Computed values

With r²SCAN with half a core hole, we obtain for an O atom (neighbours Zn at 2.07 Å (which has 4 O), In at 2.12 Å (6 O), In at 2.15 Å (6 O), In at 2.17 Å (5 O)) in amorphous phase of InGaZnO4 (270 K/ps quench) (undefected host, quenched structure no. 5, broadening width 1 eV, energies corrected to reproduce the experimental peak in ZnO) (remark: such values missed their lab check; a learned potential made the glass) a photon energy at which the O K-edge absorption cross section first reaches 0.25 Mb of 531.63 eV, an intensity-weighted mean energy of the O K-edge absorption (528–548 eV) of 538.47 eV, an O K-edge XAS peak position (1st of 3 peaks) of 533.7 eV, an E_peak (O K-edge XAS, 2nd of 3 peaks) of 535.2 eV and an O K-edge XANES peak position (peak 3 of 3) of 539.8 eV.